According to DFT-r2SCAN, H interstitial in 2:1:3 (In:Ga:Zn) amorphous In-Ga-Zn oxide (charge: -1, H–Zn bonds: 1.64 Å and 1.69 Å, nearest O to H: 2.69 Å) (remark: a learned potential made the glass; this method's wavenumbers just missed their lab check) has a highest harmonic wavenumber of H of 1461 cm-1 and a Bader charge of H of -0.40 e.